Simulation summary

- Br2Cl4KMoRb (space group C2, #5): HISS largest spin moment on one atom 1.549 μB